At the level of a collision-limit estimate on r²SCAN-D4//PBE0-D3(BJ), the gas-phase reaction SnCpMe3 → SnMe3 + Cp (remark: not checked against measurements) shows a log₁₀ of the upper-bound high-pressure-limit rate coefficient in s⁻¹ at 300 °C of -0.8 and a log₁₀ of the upper-bound high-pressure-limit rate coefficient in s⁻¹ at 400 °C of 2.2.
According to a collision-limit estimate on r²SCAN-D4//PBE0-D3(BJ), the gas-phase reaction In(CF3)3 → In(CF3)2 + CF3 (remark: not checked against measurements) has a log₁₀ of the upper-bound high-pressure-limit rate coefficient in s⁻¹ at 200 °C of -3.8, a log₁₀ of the upper-bound high-pressure-limit rate coefficient in s⁻¹ at 300 °C of 0.2 and a log₁₀ of the upper-bound high-pressure-limit rate coefficient in s⁻¹ at 400 °C of 3.1.
At the level of a collision-limit estimate on ωB97M(2)//PBE0-D3(BJ), the gas-phase reaction SiMe3(OAc) → SiMe3 + OAc (remark: not checked against measurements) shows a log₁₀ of the upper-bound high-pressure-limit rate coefficient in s⁻¹ at 200 °C of -37.8.
According to a collision-limit estimate on CCSD(T)//PBE0-D3(BJ), the gas-phase reaction CuCl2 → CuCl + Cl (remark: not checked against measurements; a large T1 diagnostic; the program warned about an electronic state) has a log₁₀ of the upper-bound high-pressure-limit rate coefficient in s⁻¹ at 200 °C of -10.3, a log₁₀ of the upper-bound high-pressure-limit rate coefficient in s⁻¹ at 300 °C of -5.6 and a log₁₀ of the upper-bound high-pressure-limit rate coefficient in s⁻¹ at 400 °C of -2.4.
At the level of a collision-limit estimate on ωB97M(2)//PBE0-D3(BJ), the gas-phase reaction Ag(iPr-amd) → Ag + iPr-amd (iPr-amd: N,N'-diisopropylacetamidinato) (remark: not checked against measurements) shows a log₁₀ of the upper-bound high-pressure-limit rate coefficient in s⁻¹ at 300 °C of -1.9 and a log₁₀ of the upper-bound high-pressure-limit rate coefficient in s⁻¹ at 400 °C of 0.9.
According to a collision-limit estimate on PBE0-D3(BJ), the gas-phase reaction Ir(iPr-amd)3 → Ir(iPr-amd)2 + iPr-amd (iPr-amd: N,N'-diisopropylacetamidinato) (remark: not checked against measurements) has a log₁₀ of the upper-bound high-pressure-limit rate coefficient in s⁻¹ at 200 °C of -8.4, a log₁₀ of the upper-bound high-pressure-limit rate coefficient in s⁻¹ at 300 °C of -2.7 and a log₁₀ of the upper-bound high-pressure-limit rate coefficient in s⁻¹ at 400 °C of 1.2.
According to a collision-limit estimate on ωB97M(2)//PBE0-D3(BJ), the gas-phase reaction TiPh(OMe)3 → Ti(OMe)3 + Ph (remark: not checked against measurements) has a log₁₀ of the upper-bound high-pressure-limit rate coefficient in s⁻¹ at 200 °C of -12.3, a log₁₀ of the upper-bound high-pressure-limit rate coefficient in s⁻¹ at 300 °C of -6.7 and a log₁₀ of the upper-bound high-pressure-limit rate coefficient in s⁻¹ at 400 °C of -2.8.
According to a collision-limit estimate on r²SCAN-D4//PBE0-D3(BJ), the gas-phase reaction YCp2Br → YCp2 + Br (remark: not checked against measurements) has a log₁₀ of the upper-bound high-pressure-limit rate coefficient in s⁻¹ at 200 °C of -35.8, a log₁₀ of the upper-bound high-pressure-limit rate coefficient in s⁻¹ at 300 °C of -26.7 and a log₁₀ of the upper-bound high-pressure-limit rate coefficient in s⁻¹ at 400 °C of -20.2.
At the level of a collision-limit estimate on CCSD(T)//PBE0-D3(BJ), the gas-phase reaction VHCl3 → VCl3 + H (remark: not checked against measurements; the program warned about an electronic state) shows a log₁₀ of the upper-bound high-pressure-limit rate coefficient in s⁻¹ at 200 °C of -4.4, a log₁₀ of the upper-bound high-pressure-limit rate coefficient in s⁻¹ at 300 °C of -0.9 and a log₁₀ of the upper-bound high-pressure-limit rate coefficient in s⁻¹ at 400 °C of 1.7.
At the level of a collision-limit estimate on ωB97M(2)//PBE0-D3(BJ), the gas-phase reaction Y(SiH3)3 → Y(SiH3)2 + SiH3 (remark: not checked against measurements) shows a log₁₀ of the upper-bound high-pressure-limit rate coefficient in s⁻¹ at 200 °C of -8.3, a log₁₀ of the upper-bound high-pressure-limit rate coefficient in s⁻¹ at 300 °C of -3.8 and a log₁₀ of the upper-bound high-pressure-limit rate coefficient in s⁻¹ at 400 °C of -0.7.
At the level of a collision-limit estimate on ωB97M(2)//PBE0-D3(BJ), the gas-phase reaction HfCpCl3 → HfCl3 + Cp (remark: not checked against measurements) shows a log₁₀ of the upper-bound high-pressure-limit rate coefficient in s⁻¹ at 200 °C of -30.1, a log₁₀ of the upper-bound high-pressure-limit rate coefficient in s⁻¹ at 300 °C of -21.5 and a log₁₀ of the upper-bound high-pressure-limit rate coefficient in s⁻¹ at 400 °C of -15.4.
At the level of a collision-limit estimate on r²SCAN-D4//PBE0-D3(BJ), the gas-phase reaction Zr(NH2)(OMe)3 → Zr(NH2)(OMe)2 + OMe (remark: not checked against measurements) shows a log₁₀ of the upper-bound high-pressure-limit rate coefficient in s⁻¹ at 200 °C of -30.3, a log₁₀ of the upper-bound high-pressure-limit rate coefficient in s⁻¹ at 300 °C of -21.7 and a log₁₀ of the upper-bound high-pressure-limit rate coefficient in s⁻¹ at 400 °C of -15.7.
At the level of a collision-limit estimate on PBE0-D3(BJ), the gas-phase reaction InH3(py) → InH3 + pyridine (py: pyridine) (remark: not checked against measurements) shows a log₁₀ of the upper-bound high-pressure-limit rate coefficient in s⁻¹ at 200 °C of 7.9, a log₁₀ of the upper-bound high-pressure-limit rate coefficient in s⁻¹ at 300 °C of 9.5 and a log₁₀ of the upper-bound high-pressure-limit rate coefficient in s⁻¹ at 400 °C of 10.5.
According to a collision-limit estimate on PBE0-D3(BJ), the gas-phase reaction AuMe3(PF3) → AuMe3 + PF3 (remark: not checked against measurements) has a log₁₀ of the upper-bound high-pressure-limit rate coefficient in s⁻¹ at 200 °C of 6.1, a log₁₀ of the upper-bound high-pressure-limit rate coefficient in s⁻¹ at 300 °C of 8.3 and a log₁₀ of the upper-bound high-pressure-limit rate coefficient in s⁻¹ at 400 °C of 9.9.
At the level of a collision-limit estimate on CCSD(T)//PBE0-D3(BJ), the gas-phase reaction Ag(allyl) → Ag + allyl (remark: not checked against measurements; the program warned about an electronic state) shows a log₁₀ of the upper-bound high-pressure-limit rate coefficient in s⁻¹ at 200 °C of 1.2.
At the level of a collision-limit estimate on PBE0-D3(BJ), the gas-phase reaction W(CO)5(PF3) → W(CO)4(PF3) + CO (remark: not checked against measurements) shows a log₁₀ of the upper-bound high-pressure-limit rate coefficient in s⁻¹ at 200 °C of -4.1, a log₁₀ of the upper-bound high-pressure-limit rate coefficient in s⁻¹ at 300 °C of -0.2 and a log₁₀ of the upper-bound high-pressure-limit rate coefficient in s⁻¹ at 400 °C of 2.6.
According to a collision-limit estimate on r²SCAN-D4//PBE0-D3(BJ), the gas-phase reaction WCl5(NMe2) → WCl5 + NMe2 (remark: not checked against measurements; spin-orbit coupling is treated only roughly) has a log₁₀ of the upper-bound high-pressure-limit rate coefficient in s⁻¹ at 300 °C of 0.4.
At the level of a collision-limit estimate on CCSD(T)//PBE0-D3(BJ), the gas-phase reaction GaMe2(GeH3) → GaMe2 + GeH3 (remark: not checked against measurements) shows a log₁₀ of the upper-bound high-pressure-limit rate coefficient in s⁻¹ at 200 °C of -14.3, a log₁₀ of the upper-bound high-pressure-limit rate coefficient in s⁻¹ at 300 °C of -8.8 and a log₁₀ of the upper-bound high-pressure-limit rate coefficient in s⁻¹ at 400 °C of -4.9.
At the level of a collision-limit estimate on ωB97M-V//PBE0-D3(BJ), the gas-phase reaction Zr(iBu)(OMe)3 → Zr(OMe)3 + iBu (remark: not checked against measurements) shows a log₁₀ of the upper-bound high-pressure-limit rate coefficient in s⁻¹ at 400 °C of -2.1.
At the level of a collision-limit estimate on CCSD(T)//PBE0-D3(BJ), the gas-phase reaction Cu(acnac) → Cu + acnac (acnac: 4-methylamino-3-penten-2-onato) (remark: not checked against measurements; the program warned about an electronic state) shows a log₁₀ of the upper-bound high-pressure-limit rate coefficient in s⁻¹ at 200 °C of -22.6, a log₁₀ of the upper-bound high-pressure-limit rate coefficient in s⁻¹ at 300 °C of -15.7 and a log₁₀ of the upper-bound high-pressure-limit rate coefficient in s⁻¹ at 400 °C of -10.8.
According to a collision-limit estimate on ωB97M(2)//PBE0-D3(BJ), the gas-phase reaction Pd(C5Me5)2 → Pd(C5Me5) + C5Me5 (remark: not checked against measurements; far from the other functionals; a ground state's spin is unsure) has a log₁₀ of the upper-bound high-pressure-limit rate coefficient in s⁻¹ at 200 °C of -11.9, a log₁₀ of the upper-bound high-pressure-limit rate coefficient in s⁻¹ at 300 °C of -6.1 and a log₁₀ of the upper-bound high-pressure-limit rate coefficient in s⁻¹ at 400 °C of -2.1.
At the level of a collision-limit estimate on PBE0-D3(BJ), the gas-phase reaction Ta(SiH3)F4 → TaF4 + SiH3 (remark: not checked against measurements) shows a log₁₀ of the upper-bound high-pressure-limit rate coefficient in s⁻¹ at 200 °C of -6.3, a log₁₀ of the upper-bound high-pressure-limit rate coefficient in s⁻¹ at 300 °C of -2.1 and a log₁₀ of the upper-bound high-pressure-limit rate coefficient in s⁻¹ at 400 °C of 0.9.
At the level of a collision-limit estimate on CCSD(T)//PBE0-D3(BJ), the gas-phase reaction Os(PF3)5 → Os(PF3)4 + PF3 (remark: not checked against measurements) shows a log₁₀ of the upper-bound high-pressure-limit rate coefficient in s⁻¹ at 300 °C of 1.0.
According to a collision-limit estimate on ωB97M(2)//PBE0-D3(BJ), the gas-phase reaction Bi(CF3)3 → Bi(CF3)2 + CF3 (remark: not checked against measurements) has a log₁₀ of the upper-bound high-pressure-limit rate coefficient in s⁻¹ at 200 °C of -2.1 and a log₁₀ of the upper-bound high-pressure-limit rate coefficient in s⁻¹ at 300 °C of 1.7.
At the level of a collision-limit estimate on ωB97M-V//PBE0-D3(BJ), the gas-phase reaction [IrCl(PF3)2]2 → 2 IrCl(PF3)2 (remark: not checked against measurements) shows a log₁₀ of the upper-bound high-pressure-limit rate coefficient in s⁻¹ at 200 °C of -6.6, a log₁₀ of the upper-bound high-pressure-limit rate coefficient in s⁻¹ at 300 °C of -2.0 and a log₁₀ of the upper-bound high-pressure-limit rate coefficient in s⁻¹ at 400 °C of 1.2.
According to a collision-limit estimate on CCSD(T)//PBE0-D3(BJ), the gas-phase reaction CuI2 → CuI + I (remark: not checked against measurements; spin-orbit coupling is treated only roughly; a large T1 diagnostic; the program warned about an electronic state) has a log₁₀ of the upper-bound high-pressure-limit rate coefficient in s⁻¹ at 200 °C of 0.0 and a log₁₀ of the upper-bound high-pressure-limit rate coefficient in s⁻¹ at 300 °C of 2.8.
At the level of a collision-limit estimate on ωB97M(2)//PBE0-D3(BJ), the gas-phase reaction [Sr(OEt)2]2 → 2 Sr(OEt)2 (remark: not checked against measurements) shows a log₁₀ of the upper-bound high-pressure-limit rate coefficient in s⁻¹ at 200 °C of -7.4, a log₁₀ of the upper-bound high-pressure-limit rate coefficient in s⁻¹ at 300 °C of -2.6 and a log₁₀ of the upper-bound high-pressure-limit rate coefficient in s⁻¹ at 400 °C of 0.8.
According to a collision-limit estimate on ωB97M-V//PBE0-D3(BJ), the gas-phase reaction Y(C5Me5)3 → Y(C5Me5)2 + C5Me5 (remark: not checked against measurements) has a log₁₀ of the upper-bound high-pressure-limit rate coefficient in s⁻¹ at 300 °C of 1.7.
According to a collision-limit estimate on ωB97M-V//PBE0-D3(BJ), the gas-phase reaction [Ba(OMe)2]2 → 2 Ba(OMe)2 (remark: not checked against measurements) has a log₁₀ of the upper-bound high-pressure-limit rate coefficient in s⁻¹ at 200 °C of -3.5, a log₁₀ of the upper-bound high-pressure-limit rate coefficient in s⁻¹ at 300 °C of 0.5 and a log₁₀ of the upper-bound high-pressure-limit rate coefficient in s⁻¹ at 400 °C of 3.3.
According to a collision-limit estimate on r²SCAN-D4//PBE0-D3(BJ), the gas-phase reaction Ga(SiH3)Cl2 → GaCl2 + SiH3 (remark: not checked against measurements) has a log₁₀ of the upper-bound high-pressure-limit rate coefficient in s⁻¹ at 200 °C of -11.6, a log₁₀ of the upper-bound high-pressure-limit rate coefficient in s⁻¹ at 300 °C of -6.4 and a log₁₀ of the upper-bound high-pressure-limit rate coefficient in s⁻¹ at 400 °C of -2.8.
According to a collision-limit estimate on ωB97M(2)//PBE0-D3(BJ), the gas-phase reaction Hf(NHtBu)(OMe)3 → Hf(OMe)3 + NHtBu (remark: not checked against measurements) has a log₁₀ of the upper-bound high-pressure-limit rate coefficient in s⁻¹ at 200 °C of -25.0, a log₁₀ of the upper-bound high-pressure-limit rate coefficient in s⁻¹ at 300 °C of -17.0 and a log₁₀ of the upper-bound high-pressure-limit rate coefficient in s⁻¹ at 400 °C of -11.4.